Crystal	Symmetry	Functional	Calculated minimum vertical band gap [eV]
Rb$_2$N$_3$I	P4/mbm	hybrid DFT (HSE06)	5.182